Simulation summary

| compound | symmetry | theory | computed E_g (direct) [eV] |
|---|---|---|---|
| HfGe4S6 | P-1 | hybrid DFT (HSE06) | 2.05 |